reaction Ti(N(CH3)2)4(g) + 3 [Al(CH3)2Cl]2(g) + 5/2 H2(g) → Al3Ti(s) + 3 Al(CH3)Cl2(g) + 4 CH3NCH2(g) + 9 CH4(g)
functional: r2SCAN+rVV10//rev-vdW-DF2
remark: this method missed its lab check, putting depositions too far uphill
ΔE_rxn (electronic): 3.84 eV
reaction free energy at 200 °C with each gas at 1 bar: -2.28 eV
reaction free energy at 300 °C with each gas at 1 bar: -3.52 eV
reaction free energy at 400 °C with each gas at 1 bar: -4.73 eV

reaction 3 Ir(Me-amd)(CO)2(g) + 5/2 Si2H6(g) → Ir3Si5(s) + 3 CH3CHNCH3(g) + 3 HCN(g) + 6 CO(g) + 9 H2(g), Me-amd: N,N'-dimethylacetamidinate
functional: optB88-vdW//rev-vdW-DF2
remark: this method missed its lab check, putting depositions too far uphill
ΔE_rxn (electronic): 3.59 eV
reaction free energy at 200 °C with each gas at 1 bar: -6.96 eV
reaction free energy at 300 °C with each gas at 1 bar: -8.87 eV
reaction free energy at 400 °C with each gas at 1 bar: -10.78 eV

the reaction MoH2Cp2(g) + 6 O3(g) → Mo(s) + 8 CO2(g) + 2 CO(g) + 6 H2(g)
functional: r2SCAN+rVV10//rev-vdW-DF2
remark: this method missed its lab check, putting depositions too far uphill
ΔE_rxn (electronic): -43.98 eV
reaction free energy at 200 °C with each gas at 1 bar: -50.36 eV
reaction free energy at 300 °C with each gas at 1 bar: -51.55 eV
reaction free energy at 400 °C with each gas at 1 bar: -52.73 eV

reaction Ni(iPr-amd)2(g) + 2 SiH4(g) → NiSi2(s) + 2 CH3CH(CH3)NCCH2(g) + 2 CH3CN(g) + C2H2(g) + 8 H2(g), iPr-amd: N,N'-diisopropylacetamidinate
functional: rev-vdW-DF2
remark: this method missed its lab check, putting depositions too far uphill
ΔE_rxn (electronic): 7.20 eV
reaction free energy at 200 °C with each gas at 1 bar: -1.09 eV
reaction free energy at 300 °C with each gas at 1 bar: -2.52 eV
reaction free energy at 400 °C with each gas at 1 bar: -3.97 eV

the reaction Ni(dmap)2(g) → Ni(s) + 2 CH3N(CH3)CH2C(CH3)O(g) + H2(g), dmap: 1-dimethylamino-2-propoxide
functional: RPBE//rev-vdW-DF2
remark: this method missed its lab check, putting depositions too far uphill
ΔE_rxn (electronic): 0.17 eV
reaction free energy at 200 °C with each gas at 1 bar: -2.07 eV
reaction free energy at 300 °C with each gas at 1 bar: -2.47 eV
reaction free energy at 400 °C with each gas at 1 bar: -2.86 eV

the reaction Rh(s) + Zn(C2H5)2(g) → RhZn(s) + 3/2 C(s) + 5/2 CH4(g)
functional: optB88-vdW//rev-vdW-DF2
remark: this method missed its lab check, putting depositions too far uphill
ΔE_rxn (electronic): -3.02 eV
reaction free energy at 200 °C with each gas at 1 bar: -3.77 eV
reaction free energy at 300 °C with each gas at 1 bar: -3.90 eV
reaction free energy at 400 °C with each gas at 1 bar: -4.03 eV

reaction 1/2 [RhCl(PF3)2]2(g) → Rh(s) + 2 PF3(g) + Cl(g)
functional: r2SCAN+rVV10//rev-vdW-DF2
remark: this method missed its lab check, putting depositions too far uphill
ΔE_rxn (electronic): 3.89 eV
reaction free energy at 200 °C with each gas at 1 bar: 2.00 eV
reaction free energy at 300 °C with each gas at 1 bar: 1.64 eV
reaction free energy at 400 °C with each gas at 1 bar: 1.29 eV

the reaction ScCp3(g) + 5/2 [AlI3]2(g) + 8 H2(g) → Al3Sc(s) + 2 AlCp(g) + CpH(g) + 15 HI(g)
functional: optB88-vdW//rev-vdW-DF2
remark: this method missed its lab check, putting depositions too far uphill
ΔE_rxn (electronic): 20.06 eV
reaction free energy at 200 °C with each gas at 1 bar: 14.63 eV
reaction free energy at 300 °C with each gas at 1 bar: 13.62 eV
reaction free energy at 400 °C with each gas at 1 bar: 12.64 eV

the reaction Co(CO)3(NO)(g) + SiHCl3(g) + 7/2 H2(g) → CoSi(s) + 3 CO(g) + 3 HCl(g) + NH3(g) + H2O(g)
functional: r2SCAN+rVV10//rev-vdW-DF2
remark: this method missed its lab check, putting depositions too far uphill
ΔE_rxn (electronic): 0.50 eV
reaction free energy at 200 °C with each gas at 1 bar: -1.02 eV
reaction free energy at 300 °C with each gas at 1 bar: -1.39 eV
reaction free energy at 400 °C with each gas at 1 bar: -1.75 eV

reaction Co(CH2CHCH2)(CO)3(g) + Al(CH3)3(g) → CoAl(s) + 3 C2H2(g) + 3 CO(g) + 4 H2(g)
functional: r2SCAN+rVV10//rev-vdW-DF2
remark: this method missed its lab check, putting depositions too far uphill
ΔE_rxn (electronic): 10.26 eV
reaction free energy at 200 °C with each gas at 1 bar: 4.35 eV
reaction free energy at 300 °C with each gas at 1 bar: 3.33 eV
reaction free energy at 400 °C with each gas at 1 bar: 2.31 eV

reaction RuCp2(g) + 10 (CH3)2NNH2(g) → Ru(s) + 10 CH3NCH2(g) + 10 HCN(g) + 15 H2(g)
functional: r2SCAN+rVV10//rev-vdW-DF2
remark: this method missed its lab check, putting depositions too far uphill
ΔE_rxn (electronic): 19.89 eV
reaction free energy at 200 °C with each gas at 1 bar: -1.55 eV
reaction free energy at 300 °C with each gas at 1 bar: -5.09 eV
reaction free energy at 400 °C with each gas at 1 bar: -8.67 eV

the reaction Ta(N(CH3)2)5(g) + 3 Al(C2H5)3(g) → Al3Ta(s) + 5 CH3NCH2(g) + 9/2 C2H4(g) + 9/2 C2H6(g) + 5/2 H2(g)
functional: rev-vdW-DF2
remark: this method missed its lab check, putting depositions too far uphill
ΔE_rxn (electronic): 6.35 eV
reaction free energy at 200 °C with each gas at 1 bar: -2.88 eV
reaction free energy at 300 °C with each gas at 1 bar: -4.57 eV
reaction free energy at 400 °C with each gas at 1 bar: -6.24 eV

reaction Mo((CH3)3CN)2(N(CH3)2)2(g) + 2 SiH3CH3(g) → MoSi2(s) + 2 CH3C(CH2)CH3(g) + 2 CH3NCH2(g) + 2 HCN(g) + 7 H2(g)
functional: r2SCAN+rVV10//rev-vdW-DF2
remark: this method missed its lab check, putting depositions too far uphill
ΔE_rxn (electronic): 7.20 eV
reaction free energy at 200 °C with each gas at 1 bar: -0.44 eV
reaction free energy at 300 °C with each gas at 1 bar: -1.77 eV
reaction free energy at 400 °C with each gas at 1 bar: -3.11 eV

reaction Ir(acac)3(g) + 9/2 CH3CH(CH3)OH(g) → Ir(s) + 9/2 CH3C(CH3)O(g) + 6 CH3CHO(g) + 3/2 C2H4(g), acac: acetylacetonate
functional: r2SCAN+rVV10//rev-vdW-DF2
remark: this method missed its lab check, putting depositions too far uphill
ΔE_rxn (electronic): 5.68 eV
reaction free energy at 200 °C with each gas at 1 bar: -1.07 eV
reaction free energy at 300 °C with each gas at 1 bar: -2.29 eV
reaction free energy at 400 °C with each gas at 1 bar: -3.51 eV

reaction TiCl4(g) + Si2Cl6(g) + 5 H2(g) → TiSi2(s) + 10 HCl(g)
functional: optB88-vdW//rev-vdW-DF2
remark: this method missed its lab check, putting depositions too far uphill
ΔE_rxn (electronic): 8.28 eV
reaction free energy at 200 °C with each gas at 1 bar: 6.15 eV
reaction free energy at 300 °C with each gas at 1 bar: 5.70 eV
reaction free energy at 400 °C with each gas at 1 bar: 5.27 eV

reaction 5/2 [Al(N(CH3)2)3]2(g) + TiF4(g) → TiAl(s) + 4 AlF(g) + 15/2 HN(CH3)2(g) + 15/2 CH3NCH2(g)
functional: optB88-vdW//rev-vdW-DF2
remark: this method missed its lab check, putting depositions too far uphill
ΔE_rxn (electronic): 23.43 eV
reaction free energy at 200 °C with each gas at 1 bar: 9.88 eV
reaction free energy at 300 °C with each gas at 1 bar: 7.28 eV
reaction free energy at 400 °C with each gas at 1 bar: 4.70 eV

reaction 2 Ni(iPr-dad)2(g) + 1/2 Si2Cl6(g) → Ni2Si(s) + 2 iPr-dad(g) + 2 CH3CHCH2(g) + 2 CH2CCH2(g) + 4 HCN(g) + 5/2 H2(g) + 3 HCl(g), iPr-dad: 1,4-diisopropyl-1,4-diazabutadiene
functional: RPBE//rev-vdW-DF2
remark: this method missed its lab check, putting depositions too far uphill
ΔE_rxn (electronic): 9.21 eV
reaction free energy at 200 °C with each gas at 1 bar: -2.63 eV
reaction free energy at 300 °C with each gas at 1 bar: -4.76 eV
reaction free energy at 400 °C with each gas at 1 bar: -6.88 eV

reaction 3 Ir(CH2CHCH2)(CO)3(g) + SiHCl3(g) + 5/2 H2(g) → Ir3Si(s) + 3 CH3CHCH2(g) + 9 CO(g) + 3 HCl(g)
functional: RPBE//rev-vdW-DF2
remark: this method missed its lab check, putting depositions too far uphill
ΔE_rxn (electronic): 4.48 eV
reaction free energy at 200 °C with each gas at 1 bar: -1.75 eV
reaction free energy at 300 °C with each gas at 1 bar: -2.99 eV
reaction free energy at 400 °C with each gas at 1 bar: -4.20 eV

reaction Co(iPr-dad)2(g) → Co(s) + 10/3 CH3CHCH2(g) + 4 HCN(g) + 2 CH4(g), iPr-dad: 1,4-diisopropyl-1,4-diazabutadiene
functional: rev-vdW-DF2
remark: this method missed its lab check, putting depositions too far uphill
ΔE_rxn (electronic): 6.26 eV
reaction free energy at 200 °C with each gas at 1 bar: -1.19 eV
reaction free energy at 300 °C with each gas at 1 bar: -2.58 eV
reaction free energy at 400 °C with each gas at 1 bar: -3.96 eV

reaction Co(acac)2(g) + 2 SiH3CH3(g) → CoSi2(s) + 4 C2H2(g) + 4 CO(g) + 9 H2(g), acac: acetylacetonate
functional: r2SCAN+rVV10//rev-vdW-DF2
remark: this method missed its lab check, putting depositions too far uphill
ΔE_rxn (electronic): 17.40 eV
reaction free energy at 200 °C with each gas at 1 bar: 6.33 eV
reaction free energy at 300 °C with each gas at 1 bar: 4.43 eV
reaction free energy at 400 °C with each gas at 1 bar: 2.50 eV

reaction 31 Ni(CH2CHCH2)Cp(g) + 12 SiCl4(g) + 55 H2(g) → Ni31Si12(s) + 31 CpH(g) + 31 CH3CHCH2(g) + 48 HCl(g)
functional: rev-vdW-DF2
remark: this method missed its lab check, putting depositions too far uphill
ΔE_rxn (electronic): -15.59 eV
reaction free energy at 200 °C with each gas at 1 bar: -26.61 eV
reaction free energy at 300 °C with each gas at 1 bar: -29.96 eV
reaction free energy at 400 °C with each gas at 1 bar: -33.05 eV

reaction Ni(iPr-dad)2(g) + Al(CH3CH(CH2)CH3)3(g) → NiAl(s) + 8 CH3CCH(g) + 4 HCN(g) + 23/2 H2(g), iPr-dad: 1,4-diisopropyl-1,4-diazabutadiene
functional: RPBE//rev-vdW-DF2
remark: this method missed its lab check, putting depositions too far uphill
ΔE_rxn (electronic): 22.12 eV
reaction free energy at 200 °C with each gas at 1 bar: 3.19 eV
reaction free energy at 300 °C with each gas at 1 bar: -0.05 eV
reaction free energy at 400 °C with each gas at 1 bar: -3.29 eV

reaction 3 TiSi(s) + SiCl4(g) → 2 TiSi2(s) + TiCl4(g)
functional: rev-vdW-DF2
remark: this method missed its lab check, putting depositions too far uphill
ΔE_rxn (electronic): -0.53 eV
reaction free energy at 200 °C with each gas at 1 bar: -0.69 eV
reaction free energy at 300 °C with each gas at 1 bar: -0.72 eV
reaction free energy at 400 °C with each gas at 1 bar: -0.76 eV

reaction WOCl4(g) + 4 SiH3N(CH3)2(g) → WSi2(s) + 3 CH3NCH2(g) + 2 SiCl2(g) + HCN(g) + CO(g) + 10 H2(g)
functional: r2SCAN+rVV10//rev-vdW-DF2
remark: this method missed its lab check, putting depositions too far uphill
ΔE_rxn (electronic): 9.74 eV
reaction free energy at 200 °C with each gas at 1 bar: 0.88 eV
reaction free energy at 300 °C with each gas at 1 bar: -0.65 eV
reaction free energy at 400 °C with each gas at 1 bar: -2.20 eV